{"formula": "CsI3Cl2", "sg": "Amm2, No. 38", "xc": "r2SCAN with spin-orbit coupling", "valley splitting of the valence edge in r2SCAN [meV]": 201}
{"formula": "BiPbO2Cl", "sg": "I4mm, No. 107", "xc": "r2SCAN with spin-orbit coupling", "valley splitting of the valence edge in r2SCAN [meV]": 8}
{"formula": "MgHg2Se3", "sg": "P3m1", "xc": "r2SCAN with spin-orbit coupling", "valley splitting of the valence edge in r2SCAN [meV]": 0.000}
{"formula": "TaHgAgSe4", "sg": "I-4, No. 82", "xc": "r2SCAN with spin-orbit coupling", "valley splitting of the valence edge in r2SCAN [meV]": 0.000}
{"formula": "W2Be2BN5", "sg": "R3m, No. 160", "xc": "r2SCAN with spin-orbit coupling", "valley splitting of the valence edge in r2SCAN [meV]": 0.000}
{"formula": "cubic PtK2I6", "xc": "r2SCAN with spin-orbit coupling", "valley splitting of the valence edge in r2SCAN [meV]": 0.000}
{"formula": "Tl3CsTe2", "sg": "P3m1, No. 156", "xc": "r2SCAN with spin-orbit coupling", "valley splitting of the valence edge in r2SCAN [meV]": 0.000}
{"formula": "WSnO4", "sg": "Cc, No. 9", "xc": "r2SCAN with spin-orbit coupling", "valley splitting of the valence edge in r2SCAN [meV]": 0.000}
{"formula": "SbSCl", "sg": "Pm, No. 6", "xc": "r2SCAN with spin-orbit coupling", "valley splitting of the valence edge in r2SCAN [meV]": 0.000}
{"formula": "HfCdBi2O6", "sg": "R3, No. 146", "xc": "r2SCAN with spin-orbit coupling", "valley splitting of the valence edge in r2SCAN [meV]": 15}
{"formula": "SnLi3Sb3Te7", "sg": "R3, No. 146", "xc": "r2SCAN with spin-orbit coupling", "valley splitting of the valence edge in r2SCAN [meV]": 33}
{"formula": "BiMg3Sb", "sg": "P3m1, No. 156", "xc": "r2SCAN with spin-orbit coupling", "valley splitting of the valence edge in r2SCAN [meV]": 0.000}
{"formula": "RbBr3", "sg": "P21, No. 4", "xc": "r2SCAN with spin-orbit coupling", "valley splitting of the valence edge in r2SCAN [meV]": 0.000}
{"formula": "LiInSnTe4", "sg": "I-4", "xc": "r2SCAN with spin-orbit coupling", "valley splitting of the valence edge in r2SCAN [meV]": 0.000}
{"formula": "Na2KSb", "sg": "Fm-3m, No. 225", "xc": "r2SCAN with spin-orbit coupling", "valley splitting of the valence edge in r2SCAN [meV]": 0.000}
{"formula": "AgYPo2", "sg": "P3m1, No. 156", "xc": "r2SCAN with spin-orbit coupling", "valley splitting of the valence edge in r2SCAN [meV]": 0.000}
{"formula": "Sb2TeSe2", "sg": "Cm, No. 8", "xc": "r2SCAN with spin-orbit coupling", "valley splitting of the valence edge in r2SCAN [meV]": 0.000}
{"formula": "KAs4O6Cl", "sg": "P6/mmm", "xc": "r2SCAN with spin-orbit coupling", "valley splitting of the valence edge in r2SCAN [meV]": 0.000}
{"formula": "SnCdBi2O6", "sg": "R3, No. 146", "xc": "r2SCAN with spin-orbit coupling", "valley splitting of the valence edge in r2SCAN [meV]": 6}
{"formula": "ZnCd2Te3", "sg": "Imm2, No. 44", "xc": "r2SCAN with spin-orbit coupling", "valley splitting of the valence edge in r2SCAN [meV]": 0.000}
{"formula": "HfCaO3", "sg": "R3c, No. 161", "xc": "r2SCAN with spin-orbit coupling", "valley splitting of the valence edge in r2SCAN [meV]": 0.000}
{"formula": "Pt4SeS3", "sg": "P-4m2, No. 115", "xc": "r2SCAN with spin-orbit coupling", "valley splitting of the valence edge in r2SCAN [meV]": 0.000}
{"formula": "CuAgI2", "sg": "P-4m2, No. 115", "xc": "r2SCAN with spin-orbit coupling", "valley splitting of the valence edge in r2SCAN [meV]": 0.000}
{"formula": "Ta2BiCsO7", "sg": "Pmc21, No. 26", "xc": "r2SCAN with spin-orbit coupling", "valley splitting of the valence edge in r2SCAN [meV]": 19}